formula  space group  method  net spin moment [μB per atom]
orthorhombic FeMoO(PO4)  Pnma  r2SCAN+U  0.12
orthorhombic AgSrScSe3  Cmcm  r2SCAN+rVV10  0.00
tetragonal USiSe  I4/mmm  PBE  0.00
EuBeSbH  P4/nmm  PBE  1.74
RbY2SbS5  P21/c  r2SCAN+rVV10  0.00
orthorhombic MgRuBr4  Fdd2  r2SCAN+rVV10  0.00
rhombohedral ordered Cs0.5K1.5O  R-3m  HSE06  0.00
orthorhombic OsBr4  Cmmm  r²SCAN  0.00
orthorhombic Sr2Os2O7  Imm2  r²SCAN  0.00
tetragonal LuCrFeSi2  P4/nmm  r²SCAN  0.00
FeCo2Ge2  P-6m2  r²SCAN  1.06
rhombohedral LuAgCdTe3  R3m  r2SCAN+rVV10  0.00